Si: silicon with 1 Ga, 1 N and 2 H added, and 1 Si removed, structure c9b45e was studied in PBEsol, where its energy difference ΔE with respect to the starting configuration equals -2.61 eV.